α-cristobalite SiO2(101), 2.4 nm⁻² OSiMe3 + 2.4 nm⁻² OH, one impact of a neutral 25 eV Ar atom, 0° incidence, aim 0.1 Å from the highest Si atom, line of flight 0.87 Å from H at +2.2 Å and 1.28 Å from C at +1.2 Å relative to the top, T_slab = 0 K
functional: r2SCAN molecular dynamics
remark: not checked against measurements; the total energy wasn't well conserved; one trajectory, not a mean
Ar kinetic energy after reflection: 1.53 eV
fraction of incident energy retained by the reflected Ar: 6.1 %
kinetic energy of the CH3 ejected from the front: 0.48 eV
rotational and vibrational kinetic energy of the CH3 ejected from the front (as it comes clear): 0.18 eV

fluorinated m-HfO2(-111) slab with F coverage of 18.3 nm⁻², one impact of a neutral 25 eV Ar atom, incident at 30° from the normal, on a line that passes 1.02 Å from F 1.2 Å above the top and 1.97 Å from F 1.0 Å above the top, slab at 0 K
functional: r2SCAN molecular dynamics
remark: not checked against measurements; the total energy wasn't well conserved; one trajectory, not a mean
Ar kinetic energy after reflection: 3.35 eV
fraction of incident energy retained by the reflected Ar: 13.4 %